{"formula": "monoclinic FMgO4PSr", "sg": "C2/c", "xc": "HSE06", "theoretical Eg (direct) [eV]": 7.393, "polycrystalline shear modulus in the Voigt-Reuss-Hill approximation [GPa]": 47.25, "Hill-averaged Young's modulus [GPa]": 121.5, "Poisson's ratio νH in the Hill approximation": 0.286, "polycrystalline longitudinal sound velocity [km/s]": 6.427, "transverse wave speed cT in a polycrystalline solid [km/s]": 3.519}
{"formula": "orthorhombic ordered Zn0.5Cd0.25Hg0.25S0.75Se0.25", "sg": "Amm2", "case": "(100) in-plane biaxial strain of +0.75%", "xc": "r2SCAN-L", "theoretical Eg (direct) [eV]": 0.677}
{"formula": "AsCl2Br", "sg": "P1", "case": "at 6 GPa", "xc": "HSE06+D3", "theoretical Eg (direct) [eV]": 2.351}
{"formula": "CsRb3K2As2", "sg": "P3m1", "case": "-1% uniaxial strain along [0001]", "xc": "MS-PBEl", "theoretical Eg (direct) [eV]": 0.567}
{"formula": "BiInSb2S6", "sg": "Cm", "case": "at 8 GPa", "xc": "HSE06+D3(BJ)", "theoretical Eg (direct) [eV]": 1.028}
{"formula": "rhombohedral CdPb4STe4", "sg": "R-3m", "case": "at a pressure of 6 GPa", "xc": "HSE06", "theoretical Eg (direct) [eV]": 0.863}
{"formula": "tetragonal ordered In0.4Ga0.6As0.8P0.2", "sg": "I-4m2", "xc": "B3PW91", "theoretical Eg (direct) [eV]": 1.210}
{"formula": "Bi4SSe3Te2", "sg": "R3m", "xc": "DD-RSH-CAM+SOC", "theoretical Eg (direct) [eV]": 0.203}